Computed values

## Zn5Ga (Amm2)
r²SCAN results
electrons per atom (filled shells, Zn 3d): 10
band centre from the Fermi level (filled shells, Zn 3d): -8.05 eV
electrons per atom (filled shells, Ga 4s): 1.4
band centre from the Fermi level (filled shells, Ga 4s): -6.90 eV
electrons per atom (filled shells, Ga 4p): 3.1
band centre from the Fermi level (filled shells, Ga 4p): -4.49 eV

## Na2NbOF5 (Cm)
r²SCAN results
energy of formation: -3.2 eV per atom

## CdTl₆F₈ (R3̄)
r²SCAN results
hole mass (in the ab plane): 1.9 m_e
hole mass (along c): 2.3 m_e

## PuPd₂O₆ (P3̄1m)
r2SCAN shifted to the HSE06 gap results
refractive index at long wavelengths: 2.79
electronic permittivity: 7.77
refractive index at 589 nm: 3.07
birefringence at long wavelengths: 0.010
birefringence at 589 nm: 0.036
Abbe number: 6.4

## P₂Br₄ (P1̄)
r2SCAN + SOC results
valence spin splitting: 0.00 meV
valence spin splitting coefficient α: 0.00 eV Å
conduction spin splitting: 0.00 meV
conduction spin splitting coefficient α: 0.00 eV Å

## InRhHf (P6̄2m)
r²SCAN results
electrons per atom (filled shells, In 5p): 2.3
band centre from the Fermi level (filled shells, In 5p): -2.99 eV

## Rh₂PtZnO₆ (Cmmm)
r²SCAN results
electrons per atom (filled shells, Zn 3d): 9.9
band centre from the Fermi level (filled shells, Zn 3d): -5.66 eV
electrons per atom (filled shells, Pt 5d): 8.0
band centre from the Fermi level (filled shells, Pt 5d): -3.36 eV
electrons per atom (filled shells, Rh 4d): 7.1
band centre from the Fermi level (filled shells, Rh 4d): -2.80 eV

## Nb₂TaTe₂Se₄ (P3m1)
r2SCAN+rVV10 results
net moment: 0.0 μB per atom

## Am (P6₃/mmc)
r²SCAN results
states at Fermi level with spin-orbit coupling: 1.58 per eV per atom

## Ta₂TiZnBa₄O₁₂ (I4₁/amd)
r2SCAN shifted to the HSE06 gap results
onset of direct absorption at 1 per μm: 4.09 eV
computed onset above band gap: 0.33 eV
onset of direct absorption at 10 per μm: 4.38 eV
direct absorption at 589 nm: 0.00 per μm
efficiency of an ideal solar cell 0.5 μm thick by direct absorption: 0.0 %

## BaYAu2Ge2 (P-3m1)
r²SCAN results
interband ε2 (3 eV): 8.4
interband ε2 (5 eV): 7.8

## La3Nb2N6 (I4/mmm)
r²SCAN results
electrons per atom (filled shells, N 2p): 4.0
band centre from the Fermi level (filled shells, N 2p): -3.94 eV

## PtPd₉Ti₂ (P4/mmm)
r²SCAN results
energy of formation: -0.5 eV per atom

## SnZn₂AuCa (I4mm)
r²SCAN results
mean interband ε2 from 800 to 2500 nm: 13

## CeRb₂Te₃ (C2/m)
r2SCAN+rVV10 results
distance to the next valence band: 0.00 eV

## La4IrNSe2 (P2/m)
r2SCAN+rVV10 results
interband ε2 (0.5 eV): 21
interband ε2 (0.75 eV): 12
interband ε2 (1 eV): 7.2
interband ε2 (1.25 eV): 4.5
interband ε2 (1.5 eV): 3.6
interband ε2 (2 eV): 3.0